Calculated properties

gaseous PbMe4⁻, doublet, anion of: tetramethyllead by ωB97X-D3(BJ) (remark: the ion is at best metastable) -> Hirshfeld charge on the Pb atom 0.21 e, least positive Hirshfeld charge on one methyl ligand -0.31 e, most positive Hirshfeld charge on one methyl ligand -0.29 e, Hirshfeld spin population on the Pb atom 0.32, lowest Hirshfeld spin population on one methyl ligand 0.00, highest Hirshfeld spin population on one methyl ligand 0.34
bare tungsten(110), MoCl5 adsorbed on a full inhibitor layer of (dimethylamino)trimethylsilane (bound by SiMe3(NMe2) → SiC5H14N* + ½ H2; 2.0 per nm²), less one molecule per cell,, 1.48 nm² of surface per supercell by transition-state theory on optB88-vdW//r2SCAN+rVV10 (remark: not checked against measurements; with estimated vibrations) -> Arrhenius activation energy of molecular desorption (400 °C) 6.69 eV, log10 of the rate constant of molecular desorption in s⁻¹ (250 °C) -45.8, log10 of the rate constant of molecular desorption in s⁻¹ (400 °C) -31.4, log10 of the rate constant of molecular desorption in s⁻¹ (550 °C) -22.3
Ti(CH3CH(CH3)O)4 adsorbed on Al-terminated γ-TiAl(110) by rev-vdW-DF2 (remark: this method missed its lab check on binding energies) -> harmonic free energy of adsorption at 10 Pa (200 °C) -1.37 eV, harmonic free energy of adsorption at 10 Pa (300 °C) -0.98 eV, harmonic free energy of adsorption at 10 Pa (400 °C) -0.59 eV
clean strained Si(001)-(2×1), ε$_{∥}$ = +1.5%, reaction Ge2H6(g) → GeH3* + GeH3* (dissociative adsorption; the two halves go to facing atoms of two dimer rows) at whichever two nearby dimer atoms give the lowest path (bare Si and bare Si), slab model with a 2.44 nm² lateral cell by transition-state theory on rev-vdW-DF2//r2SCAN+rVV10 (remark: r2SCAN+rVV10 missed its lab check on barriers; a barrierless path may exist; a spin crossing wasn't calculated; the path was followed in a higher electronic state) -> log10 of the rate of crossing the barrier in s⁻¹ (from the gas at 1 Torr, per free site, 400 °C) 2.2, log10 of the rate of crossing the barrier in s⁻¹ (from the gas at 1 Torr, per free site, 600 °C) 2.2, log10 of the rate of crossing the barrier in s⁻¹ (from the gas at 1 Torr, per free site, 800 °C) 2.3, log10 of the rate of crossing the barrier in s⁻¹ (from the gas at 1 Torr, per free site, 1000 °C) 2.4, log10 of the rate constant of crossing the barrier in s⁻¹ (from the adsorbed state, 400 °C) 9.4, log10 of the rate constant of crossing the barrier in s⁻¹ (from the adsorbed state, 600 °C) 10.1
amorphous indium gallium zinc oxide with an atomic ratio of In:Ga:Zn = 5:1:6, In atom (neighbours O at 2.04, 2.09, 2.09 and 2.12 Å; nearest metal Zn at 3.02 Å; 2.4 Å from the defect) at an O vacancy (charge +2; the missing O was bonded to 2 In and 2 Zn; nearest metals Zn at 2.0 Å, Zn at 2.4 Å, In at 2.4 Å, In at 2.7 Å and Zn at 3.0 Å) by HSE06 on r2SCAN geometries (remark: such values missed their lab check, which had only other elements; a learned potential made the glass) -> quadrupole coupling C_Q of ¹¹⁵In -334 MHz, field-gradient asymmetry η 0.73
aqueous [Hg(OH)$_{2}$(H$_{2}$O)] complex, T-shaped, singlet by ωB97M-V/SMD//B3LYP-D4 with no outer waters -> intrinsic atomic orbital charge on Hg 1.32 e, mean intrinsic atomic orbital charge per hydroxide ligand -0.66 e, intrinsic atomic orbital charge on the water ligand 0.01 e, intrinsic atomic orbital charge on the most positive H 0.418 e
unsupported 8-cation-layer HfO$_{2}$ (-101) slab cleaved from the monoclinic P21/c phase, biaxially strained by +1.5%, no adsorbates by HSE06 on r2SCAN+rVV10 geometries (remark: not checked against measurements) -> surface energy (mean of both faces, relative to the equally strained crystal) 1.42 J/m2, energy relative to the bulk monoclinic (P21/c) phase without strain 417.4 meV per cation, energy of the equally strained crystal that it was cut from relative to the bulk monoclinic (P21/c) phase without strain 21.4 meV per cation, magnitude of the difference between its faces' vacuum levels 0.00 eV
SnMe(NMe2)3 adsorbed on α-cristobalite SiO2(101) with 4.9 single silanols per nm², molecular adsorbate, areal density 0.61 nm⁻² by RPBE-D3//r2SCAN+rVV10 (remark: the same calculation in r2SCAN+rVV10 missed its lab check) -> adsorption energy (negative if bound) -1.30 eV
the gas-phase dissociative electron attachment e⁻ + SnMe2F2 → SnMe2F⁻ + F by ωB97M-V//ωB97X-D3(BJ) (remark: not checked against measurements) -> thermochemical threshold energy at 0 K 3.07 eV
interstitial C near the SiO$_{2}$/4H-SiC interfaces on both polar faces, 0.9 Å deep in a-SiO$_{2}$ on C-face 4H-SiC (000-1), interface 2, bonded to 2 O and 1 Si in charge state +1, to 2 O and 2 Si in charge state -2 by HSE06 (remark: one site in one model; the defect moves or rebonds away from this site) -> net spin moment (charge state +1) 1 μB, length of the C atom's shortest bond, to O (charge state +1) 1.272 Å, intrinsic atomic orbital (IAO) charge of the C atom (charge state +1) 0.32 e, largest Hirshfeld spin of one atom, on C (charge state +1) 0.50 μB
SiCl$_{2}$(ads) on Cu(111) by detailed balance with unit sticking on rev-vdW-DF2 (remark: this method missed its lab check on binding energies) -> log10 of the desorption rate constant in s⁻¹ (200 °C) -2.8, log10 of the desorption rate constant in s⁻¹ (300 °C) 0.5, log10 of the desorption rate constant in s⁻¹ (400 °C) 2.7
amorphous indium zinc oxide with an atomic In:Zn ratio of 1:2, O atom (bonded to 1 In and 3 Zn at 1.95 to 2.21 Å), defect-free quenched configuration #2 by r2SCAN (remark: such values missed their lab check; a learned potential made the glass) -> quadrupole coupling C_Q of ¹⁷O -2.87 MHz, field-gradient asymmetry η 0.46
a shorted capacitor of wurtzite Al0.67Sc0.33N (0001) between Pt(111) electrodes, 8 cation planes thick, ordered alloy with zigzag chains of the rarer cation, fcc Pt strained to fit the film, abrupt single-domain model, with 1/3 N added for each outermost cation at its top interface, polarized away from the top interface by PBEsol on r2SCAN+rVV10 geometries (remark: not checked against measurements) -> shift of the top interface's electron barrier from the stoichiometric interface's 0.35 eV
Nb(CH$_{3}$)$_{2}$(a) → Nb(CH$_{3}$)(a) + CH$_{3}$(a) at the Si-terminated NbSi$_{2}$(10-12) surface by harmonic transition-state theory on rev-vdW-DF2 (remark: this method missed its lab check on barriers; a bond is so stretched that an adsorbate may be little more than its pieces) -> log10 of the forward rate constant in s⁻¹ (200 °C) 12.0, log10 of the forward rate constant in s⁻¹ (300 °C) 12.3, log10 of the forward rate constant in s⁻¹ (400 °C) 12.4
amorphous indium gallium zinc oxide with an atomic ratio of In:Ga:Zn = 4:2:3, O atom (bonded to 2 In, 1 Ga and 1 Zn; 3.61 Å from the defect) at an O vacancy (charge +2; the missing O was bonded to 1 In, 1 Ga and 2 Zn; nearest metals Zn at 2.3 Å, Zn at 2.3 Å, Ga at 2.9 Å, Ga at 3.2 Å and In at 3.7 Å) by HSE06 on r2SCAN geometries (remark: such values missed their lab check; a learned potential made the glass; includes a lasting rearrangement of the glass) -> quadrupole coupling C_Q of ¹⁷O 3.19 MHz
bare ruthenium(0001), Mo(C6H6)2 adsorbed, 1.01 nm² periodic slab, gas held at 10 Pa by transition-state theory on rev-vdW-DF2//r2SCAN+rVV10 (remark: this method missed its lab check on desorption; a structure isn't fully relaxed; crowded by its periodic images; the adsorbed molecule has a nearly broken bond) -> log10 of the equilibrium fractional coverage by the intact molecule, ignoring reactions (250 °C) 0.0